First-principles data

Task: estimate the r²SCAN result for tetragonal SrRu2Ge2B (#123).
Answer: 4d orbital population per Ru atom (occupied states) 7.4, occupied Ru 4d band centre relative to E_F -3.34 eV, 4s orbital population per Ge atom (occupied states) 1.4, occupied Ge 4s band centre relative to E_F -9.51 eV, 4p orbital population per Ge atom (occupied states) 2.9 and occupied Ge 4p band centre relative to E_F -3.70 eV

Q: What does r²SCAN give for monoclinic Cs3Ca2PaO6 (cesium calcium protactinium oxide) (#12)?
A: The 5p orbital population per Cs atom (occupied states) is 5.9, the occupied Cs 5p band centre relative to the VBM is -8.00 eV, the 6d orbital population per Pa atom (occupied states) is 1.7, the occupied Pa 6d band centre relative to the VBM is -2.18 eV, the 5f orbital population per Pa atom (occupied states) is 1.5 and the occupied Pa 5f band centre relative to the VBM is -1.03 eV.

Q: What does r²SCAN give for orthorhombic Ca-Ag-Ga compound CaAg5Ga7 (#44)?
A: The 4d orbital population per Ag atom (occupied states) is 9.7, the occupied Ag 4d band centre relative to E_F is -5.55 eV, the 4s orbital population per Ga atom (occupied states) is 1.3, the occupied Ga 4s band centre relative to E_F is -6.15 eV, the 4p orbital population per Ga atom (occupied states) is 2.3 and the occupied Ga 4p band centre relative to E_F is -3.62 eV.

Q: What does r²SCAN+rVV10 give for orthorhombic La4GaSbN (#63)?
A: The 5d orbital population per La atom (occupied states) is 1.9, the occupied La 5d band centre relative to E_F is -2.06 eV, the 4f orbital population per La atom (occupied states) is 0.2, the occupied La 4f band centre relative to E_F is -1.88 eV, the 4s orbital population per Ga atom (occupied states) is 1.3 and the occupied Ga 4s band centre relative to E_F is -5.72 eV.